Within r²SCAN, an extra B atom in amorphous TiSi (mean over cells, at the highest saddle of the easiest endless path) (remark: a learned potential made the glass) is found to have a distance from B to the nearest host atom of 1.95 Å and a coordination number of B of 5.7.